formula  system  method  remark  shortest interfacial H–Mo bond, adsorbate H to surface Mo [Å]  d(H–H) in the adsorbate [Å]
H2 adsorbed on Mo(321) precovered with 3.0 (CH3)3CN per nm²  1.67 nm² cell  rev-vdW-DF2  the layer rearranges into a higher form than its reference, and a lower one may exist; an adsorbed state may be short-lived; it may split as it lands; the layer has a lower arrangement that the search missed; the search may have missed a lower arrangement of the layer  1.89  0.90